{"compound": "alpha-lanthanum sulfide", "method": "r2SCAN+rVV10", "electron mass (along c) [m_e]": 0.48, "electron mass (along a) [m_e]": 0.51, "electron mass (along b) [m_e]": 0.52}
{"compound": "Rb2PtAuO4", "space_group": "Amm2, #38", "method": "r2SCAN", "electron mass (along b) [m_e]": 17}
{"compound": "CdSnF6", "space_group": "R-3, #148", "method": "r2SCAN", "electron mass (in the ab plane) [m_e]": 0.56, "electron mass (along c) [m_e]": 0.50}
{"compound": "Ac2O2S", "space_group": "P-3m1, #164", "method": "r2SCAN", "electron mass (in the ab plane) [m_e]": 0.47, "electron mass (along c) [m_e]": 0.51}
{"compound": "KInW2O8", "space_group": "P-3m1", "method": "r2SCAN", "electron mass (in the ab plane) [m_e]": 3.7, "electron mass (along c) [m_e]": 6.6}
{"compound": "Sr3NiScO6", "space_group": "C2/c", "method": "r2SCAN+U", "electron mass (along b) [m_e]": 2.9, "electron mass (along a) [m_e]": 3.1}
{"compound": "RbMnScF6", "space_group": "P312, #149", "method": "r2SCAN+U", "electron mass (in the ab plane) [m_e]": 0.66, "electron mass (along c) [m_e]": 0.78}
{"compound": "BaTa2O6", "space_group": "P4/mmm", "method": "r2SCAN", "electron mass (in the ab plane) [m_e]": 0.31, "electron mass (along c) [m_e]": 20}
{"compound": "Bi2TiO5", "space_group": "Cmcm, #63", "method": "r2SCAN", "electron mass (along c) [m_e]": 0.29, "electron mass (along a) [m_e]": 1.4, "electron mass (along b) [m_e]": 2.5}
{"compound": "BaGaNpO6", "space_group": "P312", "method": "r2SCAN", "electron mass (in the ab plane) [m_e]": 43, "electron mass (along c) [m_e]": 34}
{"compound": "ordered Rb1.5K0.5TcO4", "space_group": "P-3m1, #164", "method": "r2SCAN", "electron mass (in the ab plane) [m_e]": 3.6, "electron mass (along c) [m_e]": 7.5}
{"compound": "KCu3Te2", "space_group": "C2/m, #12", "method": "r2SCAN", "electron mass (along b) [m_e]": 0.15, "electron mass (normal to the ab plane) [m_e]": 0.19, "electron mass (along a) [m_e]": 0.26}
{"compound": "Na3TlO2", "space_group": "Pnma", "method": "r2SCAN", "electron mass (along b) [m_e]": 0.62, "electron mass (along c) [m_e]": 0.66, "electron mass (along a) [m_e]": 1.1}
{"compound": "Ga2SnCl8", "space_group": "C2/m, #12", "method": "r2SCAN+rVV10", "electron mass (at 6° from [101]) [m_e]": 1.0, "electron mass (at 23° from c) [m_e]": 1.8, "electron mass (along b) [m_e]": 4.4}
{"compound": "Cr3Al", "space_group": "Immm, #71", "method": "r2SCAN", "electron mass (along a) [m_e]": 0.55, "electron mass (along b) [m_e]": 1.1, "electron mass (along c) [m_e]": 1.5}
{"compound": "CsNa2Cl3·2H2O", "space_group": "C2/c, #15", "method": "r2SCAN", "electron mass (at 14° from a) [m_e]": 0.43, "electron mass (across that direction) [m_e]": 0.44}